compound, space group, case, functional, theoretical lowest direct bandgap [eV], expt.
wurtzite GaN, P63mc, at 4 GPa, GW (G0W0@PBE), 3.301, GaN (P63mc) at ambient pressure: band gap = 3.5 eV (bulk)
RbS3Cl, "R3m, #160", -, HSE06@PBE, 2.914, -
AlGaN2, "R3m, #160", -, vdW-DF-cx, 2.696, -
KO, P63/mmc, -, rev-vdW-DF2, 2.174, -
matlockite-type PbFBr, -, -, HSE06@PBE, 3.430, -
SnF4, "I4/mmm, #139", -, HSE06@PBE, 5.559, -
antifluorite Na2Se, -, -, r2SCAN meta-GGA, 2.691, -
macedonite (TiPbO3), -, under biaxial strain of +0.8% in the (001) plane, GW (G0W0@PBE), 3.896, -